DFT results

formula, symmetry, functional, density of states N(E) averaged over approximately EF ± 0.2 eV [states/eV per atom], highest spin moment of any atom [μ_B], maximum absolute m_orb over all atomic sites [μ_B]
Ni7Au2, #162, PBEsol+SOC, 1.703, 0.600, 0.053